Within r²SCAN, Ni3InSnSe2 (R-3m) is found to have a density of states within about 0.2 eV of the Fermi level of 0.480 states/eV per atom.
Nb2As (I4/mmm) was studied in MS2, where its density of states within about 0.2 eV of the Fermi level equals 0.674 states/eV per atom.